Computed values

We ran r2SCAN on Ca2Pd3 [Immm] and found that its r2SCAN resistivity of a square wire of width 8 nm at 300 K is 27.1 μΩ cm. We ran optB86b-vdW on HCN [Imm2] and found that its magnetization M is 0.00 Bohr magnetons per atom. We ran r2SCAN on Ca2YO3 [C2/m] and found that its formation enthalpy is -3.13 eV/atom. We ran r2SCAN+rVV10 on Pb3HfSiS7 [P-1] and found that its D_calc is 5.63 g cm⁻³, its formation energy ΔEcp relative to the most competing phases is 194 meV atom⁻¹ and its cohesion energy is 4.34 eV/atom. When BaSnP2S6 [P2_1] is calculated with r2SCAN+rVV10, the formation enthalpy is -0.91 eV/atom. We ran r2SCAN with spin-orbit coupling on thallium indium sulfide (TlInS2) [R-3m] and found that its VBM spin splitting (r2SCAN) is 0.000 meV, its valence-band-edge Rashba constant calculated with r²SCAN is 0.00 eV Å, its conduction-band-edge spin splitting calculated with r²SCAN is 0.000 meV, its Rashba coupling strength αR at the bottom of the conduction band in r2SCAN is 0.00 eV Å and its r2SCAN VBM valley splitting is 0.000 meV. We ran r2SCAN on LiLuF4 [I41/a] and found that its r2SCAN high-frequency relative permittivity is 2.28. We ran HSE06 on InCl3 [C2/m] and found that its calculated minimum direct energy gap is 4.97 eV.